{"compound": "HfZr3Se6Te2", "space_group": "P3m1, trigonal", "system": "biaxial ε∥ = -0.75%, (0001) plane", "method": "HSEsol", "density of states within about 0.4 eV of the Fermi level [states/eV per atom]": 0.144}
{"compound": "Ag2CuAuSb2", "space_group": "P-4m2, tetragonal", "method": "vdW-DF-cx", "density of states within about 0.4 eV of the Fermi level [states/eV per atom]": 0.301, "highest zone-centre vibration of the computed cell [cm⁻¹]": 177.1}